ordered In0.5Al0.5N in #156, at 6 GPa | HSE06 | calculated electronic band gap 2.09 eV; vs experimental value: In0.5Al0.5N (alloy, wurtzite, P63mc): optical gap = 2.56 eV (film, sputtered on sapphire, degenerate n-type 10^20-10^21 cm-3, Burstein-Moss shifted)
wurtzite lithium chloride, at 3 GPa | HSE06@PBE | calculated electronic band gap 7.52 eV; vs experimental value: LiCl (Fm-3m) at ambient pressure: band gap = 9.5 eV (approximate, exciton absorption not clearly separated, optical absorption)
PtPdFe2 in #99 | WC | calculated electronic band gap 0.00 eV
EuBaHfTiO6 in #216, -1% biaxial strain in the (001) plane | PBE | calculated electronic band gap 0.00 eV